GGA-PBE predicts that HfTa2NbC4 (space group Cmmm, no. 65) has an a-axis length of 6.390 Å, a b lattice parameter of 9.035 Å, a cell parameter along the c axis of 3.191 Å, a ρ of 12.29 g cm⁻³, an average nearest-neighbor distance ⟨d_NN⟩ of 2.249 Å and a shortest Hf–X distance (X in the first shell) of 2.274 Å.